[Stillinger-Weber (force field)] rhombohedral Zn₂STe in R3m: shear modulus (Hill average) = 36.48 GPa, Young's modulus (Hill average) = 97.03 GPa, elastic constant C11 = 175.2 GPa, elastic constant C12 = 85.68 GPa, elastic constant C13 = 58.40 GPa, elastic constant C33 = 123.1 GPa